{"formula": "a-SiC:H with 42 at.% H (modeled as Si₄₀C₄₄H₆₀)", "case": "reaction Si-H + H2S → Si-SH + H2 of one molecule with one Si-H bond, at one 1.5 Å bond picked for a low transition state, with the attacked Si bonded to 1 H and 3 C, and the leaving H to 1 Si, with the molecule beside it, before it reacts", "xc": "r2SCAN+rVV10", "remark": "the glass is a bond-switching model", "Bader charge of the attacked Si [e]": 2.71, "Bader charge of the leaving H [e]": -0.68, "Bader charge of the molecule's S [e]": 0.04, "Bader charge of the transferred H [e]": -0.02}
{"formula": "densified amorphous SiO₂ network", "case": "reaction Si-O + HCl → Si-Cl + H-O of one molecule with one Si-O bond, at one 1.65 Å bond picked for a low transition state, with the attacked Si bonded to 4 O, and the leaving O to 2 Si at an angle of 116° to the bond, in the product", "xc": "r2SCAN+rVV10", "remark": "the glass is a bond-switching model", "Bader charge of the attacked Si [e]": 3.20, "Bader charge of the leaving O [e]": -1.48, "Bader charge of the molecule's Cl [e]": -0.75, "Bader charge of the transferred H [e]": 0.67}
{"formula": "hydrogenated silicon-rich silicon nitride (SRN, a-SiN:H, H atomic fraction 13%) represented by Si₅₂N₅₆H₁₆", "case": "reaction Si-Si + H2 → Si-H + H-Si of one molecule with one Si-Si bond, at one 2.26 Å bond picked for a low transition state, with the attacked Si bonded to 3 N and 1 Si, and the leaving Si to 3 N and 1 Si at angles of 96°, 109° and 122° to the bond, before the molecule comes", "xc": "r2SCAN+rVV10", "remark": "the glass is a bond-switching model", "Bader charge of the attacked Si [e]": 2.72, "Bader charge of the leaving Si [e]": 1.92}
{"formula": "Si₄₂C₁₀O₆₄ model of amorphous silicon oxycarbide containing 9 at.% carbon and no hydrogen", "case": "reaction Si-C + CH3OH → Si-OCH3 + H-C of one molecule with one Si-C bond, at one 1.94 Å bond picked for a low transition state, with the attacked Si bonded to 3 O and 1 C, and the leaving C to 4 Si at angles of 106°, 110° and 114° to the bond, at the transition state", "xc": "r2SCAN+rVV10", "remark": "the glass is a bond-switching model", "Bader charge of the attacked Si [e]": 3.22, "Bader charge of the leaving C [e]": -2.73, "Bader charge of the molecule's O [e]": -1.33, "Bader charge of the transferred H [e]": 0.63}
{"formula": "SiOₓ glass (x = 1.75, simulated as Si₄₀O₇₀)", "case": "reaction Si-Si + NH3 → Si-NH2 + H-Si of one molecule with one Si-Si bond, at one 2.31 Å bond picked as typical, with the attacked Si bonded to 3 O and 1 Si, and the leaving Si to 3 O and 1 Si at angles of 104°, 112° and 113° to the bond, with the molecule beside it, before it reacts", "xc": "r2SCAN+rVV10", "remark": "the glass is a bond-switching model; other bonds change too", "Bader charge of the attacked Si [e]": 2.29, "Bader charge of the leaving Si [e]": 2.61, "Bader charge of the molecule's N [e]": -1.31, "Bader charge of the transferred H [e]": 0.44}
{"formula": "hydrogenated a-SiCN containing 21 atom % H (Si₄₆N₃₂C₂₆H₂₈ supercell)", "case": "reaction Si-C + HCl → Si-Cl + H-C of one molecule with one Si-C bond, at one 1.94 Å bond picked for a low transition state, with the attacked Si bonded to 2 N and 2 C, and the leaving C to 4 Si at angles of 85°, 91° and 134° to the bond, at the transition state", "xc": "r2SCAN+rVV10", "remark": "the glass is a bond-switching model; the highest of 2 saddles; a higher saddle may lie on the way", "Bader charge of the attacked Si [e]": 2.89, "Bader charge of the leaving C [e]": -2.60, "Bader charge of the molecule's Cl [e]": -0.62, "Bader charge of the transferred H [e]": 0.28}
{"formula": "amorphous SiOCN network in which 11% of the atoms are hydrogen (simulation cell Si₄₀O₄₀N₁₈C₁₀H₁₄)", "case": "reaction Si-O + HBr → Si-Br + H-O of one molecule with one Si-O bond, at one 1.64 Å bond picked as typical, with the attacked Si bonded to 2 O and 2 C, and the leaving O to 2 Si at an angle of 120° to the bond, with the molecule beside it, before it reacts", "xc": "r2SCAN+rVV10", "remark": "the glass is a bond-switching model", "Bader charge of the attacked Si [e]": 2.98, "Bader charge of the leaving O [e]": -1.64, "Bader charge of the molecule's Br [e]": -0.08, "Bader charge of the transferred H [e]": 0.12}
{"formula": "porous organosilicate glass (SiCOH) with two methyl groups to three Si (modelled as Si27C18O45H54)", "case": "reaction Si-CH3 + H2S → Si-SH + CH4 of one molecule with one Si-CH3 bond, at one 1.84 Å bond picked for a low transition state, with the attacked Si bonded to 3 O and 1 C, and the leaving C to 3 H and 1 Si at angles of 111°, 111° and 111° to the bond, at the transition state", "xc": "r2SCAN+rVV10", "remark": "the glass is a bond-switching model", "Bader charge of the attacked Si [e]": 3.14, "Bader charge of the leaving C [e]": -0.53, "Bader charge of the molecule's S [e]": -0.48, "Bader charge of the transferred H [e]": 0.14}
{"formula": "bridged organosilica glass (SiCOH) with 25% CH₂ and 75% O bridges (simulated as Si₃₂C₁₆O₄₈H₃₂)", "case": "reaction Si-C + H2S → Si-SH + H-C of one molecule with one Si-C bond, at one 1.84 Å bond picked as typical, with the attacked Si bonded to 3 O and 1 C, and the leaving C to 2 H and 2 Si at angles of 110°, 110° and 110° to the bond, with the molecule beside it, before it reacts", "xc": "r2SCAN+rVV10", "remark": "the glass is a bond-switching model", "Bader charge of the attacked Si [e]": 3.15, "Bader charge of the leaving C [e]": -1.41, "Bader charge of the molecule's S [e]": 0.04, "Bader charge of the transferred H [e]": 0.00}
{"formula": "amorphous SiBCN network in which 8% of the atoms are hydrogen (simulation cell Si₂₈B₂₄N₅₄C₈H₁₀)", "case": "reaction Si-N + CH3OH → Si-OCH3 + H-N of one molecule with one Si-N bond, at one 1.78 Å bond picked as typical, with the attacked Si bonded to 4 N, and the leaving N to 3 Si at angles of 111° and 122° to the bond, before the molecule comes", "xc": "r2SCAN+rVV10", "remark": "the glass is a bond-switching model", "Bader charge of the attacked Si [e]": 3.08, "Bader charge of the leaving N [e]": -2.32}
{"formula": "a-Si:H with 10 at.% H (H₁₂Si₁₀₈ model)", "case": "reaction Si-H + H2S → Si-SH + H2 of one molecule with one Si-H bond, at one 1.49 Å bond picked for a low transition state, with the attacked Si bonded to 1 H and 3 Si, and the leaving H to 1 Si, in the product", "xc": "r2SCAN+rVV10", "remark": "a learned potential made the glass", "Bader charge of the attacked Si [e]": 0.56, "Bader charge of the molecule's S [e]": -0.58}
{"formula": "a-SiO₂ with OH:Si = 1:6 (Si₃₆O₇₅H₆ cell)", "case": "reaction Si-OH + H2S → Si-SH + H2O of one molecule with one Si-OH bond, at one 1.61 Å bond picked as typical, with the attacked Si bonded to 4 O, and the leaving O to 1 H and 1 Si at an angle of 120° to the bond, with the molecule beside it, before it reacts", "xc": "r2SCAN+rVV10", "remark": "the glass is a bond-switching model", "Bader charge of the attacked Si [e]": 3.26, "Bader charge of the leaving O [e]": -1.47, "Bader charge of the molecule's S [e]": 0.01, "Bader charge of the transferred H [e]": 0.01}
{"formula": "amorphous-phase La₂Si₂O₇", "case": "reaction Si-O + HF → Si-F + H-O of one molecule with one Si-O bond, at one 1.64 Å bond picked for a low product, with the attacked Si bonded to 4 O, and the leaving O to 1 Si and 2 La at angles of 96° and 108° to the bond, before the molecule comes", "xc": "r2SCAN+rVV10", "remark": "a learned potential made the glass", "Bader charge of the attacked Si [e]": 3.20, "Bader charge of the leaving O [e]": -1.52}
{"formula": "amorphous-phase Hf₂Si₂O₅N₂", "case": "reaction Si-O + HBr → Si-Br + H-O of one molecule with one Si-O bond, at one 1.61 Å bond picked for a low transition state, with the attacked Si bonded to 3 O and 1 N, and the leaving O to 2 Si at an angle of 176° to the bond, at the transition state", "xc": "r2SCAN+rVV10", "remark": "a learned potential made the glass; the attacked bond doesn't fully break", "Bader charge of the attacked Si [e]": 3.18, "Bader charge of the leaving O [e]": -1.55, "Bader charge of the molecule's Br [e]": -0.52, "Bader charge of the transferred H [e]": 0.49}
{"formula": "amorphous-phase Si₂N₂O", "case": "reaction Si-O + H2S → Si-SH + H-O of one molecule with one Si-O bond, at one 1.63 Å bond picked for a low transition state and for a low product, with the attacked Si bonded to 3 O and 1 N, and the leaving O to 2 Si at an angle of 120° to the bond, in the product", "xc": "r2SCAN+rVV10", "remark": "a learned potential made the glass; the attacked bond doesn't fully break", "Bader charge of the attacked Si [e]": 3.10, "Bader charge of the leaving O [e]": -1.58, "Bader charge of the molecule's S [e]": -0.61, "Bader charge of the transferred H [e]": 0.68}